First-principles data

PET-OMat-S (machine-learned potential) run on NaLi3ScNbN4 (Pm) (remark: doubtful: the cell and its end members may not have kept one structure) finished: ΔH_mix relative to Li4ScNbN4 (P2/m) and Na4ScNbN4 (P2/m) = 47.23 meV atom⁻¹